Computed values

PmO2H in P21/m, monoclinic by r²SCAN → energy separation ΔE to the next valence band 0.32 eV
TmHBrCl in P63mc, hexagonal by r2SCAN+rVV10 → energy separation ΔE to the next valence band 0.19 eV